First-principles data

Compound	System	Theory	Remark	+4/+2 trap level above the valence band edge of amorphous In2O3 [eV]
O-deficient site (V_O) with 2 H added, close to the a-HfO2/a-In2O3 interface	1.3 Å into the amorphous In2O3 from interface 1	HISS	one site in one model; one charge is only metastable; the glass itself may hold the carrier; the passivant doesn't stay bonded at the defect; a nearby site is lower; a lower state of another sort isn't counted; the same calculation in HSE06 missed its lab check	3.00